formula  symmetry  theory  result
Al1 Ga1 Se3  Cc, no. 9  HSE06 hybrid DFT  directionally averaged hole effective mass (harmonic mean) 0.540 m_e; formation energy referenced to the I41md phases of Ga2Se3 and Al2Se3 1.592 meV atom⁻¹
Pb1 Se5 Sr4  I4/m, no. 87  mBEEF  directionally averaged hole effective mass (harmonic mean) 0.391 m_e
Al3 As1 P1 Sb1  C222_1, no. 20  r2SCAN+D3(BJ)  directionally averaged hole effective mass (harmonic mean) 0.331 m_e
Ca3 S2 Te1  P-3m1, no. 164  DFT (PBEsol)  directionally averaged hole effective mass (harmonic mean) 0.423 m_e; VRH shear modulus G 35.11 GPa; Hill-averaged Young's modulus 86.28 GPa; second-order elastic constant C11 96.57 GPa; second-order elastic constant C12 27.47 GPa